r2SCAN ΔSCF on r2SCAN+rVV10 geometries gives a Cl atom (in ClF, which has no bond to the surface; bonded to F) of reacted ClF3 (split into ClF (with no bond to the surface) and 2 × F (on Si)) on fully H-covered 4H-SiC(0001) (one adatom on each surface Si site) (coverage 1.02 per nm²) (remark: not checked against measurements; other products may be lower) an initial-state term of ΔEB(Cl 2p3/2) relative to Cl attached to 3 F in ClF3 gas of -5.23 eV.
r2SCAN ΔSCF on r2SCAN+rVV10 geometries predicts that a Cl atom (bonded to Nb; Cl-Nb 2.26 Å) of intact adsorbed NbCl5 on Si(100)-(2×1) with two H atoms per dimer, one at each end (coverage 0.85 per nm²) (remark: not checked against measurements) has an initial-state contribution to the Cl 2p3/2 core-level shift relative to Cl bonded to Nb in gaseous NbCl5, a mean over 5 such atoms of -0.02 eV.
r2SCAN ΔSCF on r2SCAN+rVV10 geometries gives a Cl atom (bonded to W) of intact adsorbed WOCl4 on clean Si-Co-Si trilayer-terminated CoSi2(111) (coverage 0.91 per nm²) (remark: not checked against measurements; partly dissociated, with a bond stretched by over 18%; at best metastable, as a reacted form is lower) a Cl 2p3/2 BE shift, initial-state part (adsorbate-free surface WF added, reference: Cl bonded to W in gas-phase WOCl4) of -0.48 eV.
r2SCAN ΔSCF on r2SCAN+rVV10 geometries predicts that a Cl atom (in Cl3Ti; bonded to Ti) of reacted TiCl4 (split into Cl3Ti (on Ge and Si) and Cl (on Si)) on clean p(2×2)-reconstructed Si0.5Ge0.5(100) surface with asymmetric dimers (coverage 0.82 per nm²) (remark: not checked against measurements; one random arrangement of the alloy; other products may be lower) has an initial-state contribution to the Cl 2p3/2 core-level shift relative to Cl bonded to Ti in gas-phase TiCl4 of -0.50 eV.
r2SCAN ΔSCF on r2SCAN+rVV10 geometries gives a Cl atom (bonded to Cl) of intact adsorbed Cl2 on amorphous HfO2 with 6.7 F per nm² (coverage 0.84 per nm²) (remark: not checked against measurements; one small patch, and a learned potential made the glass; the surface is metastable, as it has a lower form) an initial-state part of the Cl 2p3/2 XPS chemical shift relative to chlorine bonded to one neighboring chlorine in Cl2 vapor of 1.07 eV.
r2SCAN ΔSCF on r2SCAN+rVV10 geometries gives a Cl atom (bonded to W) of intact adsorbed WCl5 on pristine C54 TiSi2(001) (coverage 0.64 per nm²) (remark: not checked against measurements; the thin slab distorts; the surface is metastable, as it has a lower form; at best metastable, as a reacted form is lower) a Cl 2p3/2 BE shift, initial-state part (adsorbate-free surface WF added, reference: Cl bonded to H in gas-phase HCl) of -2.71 eV.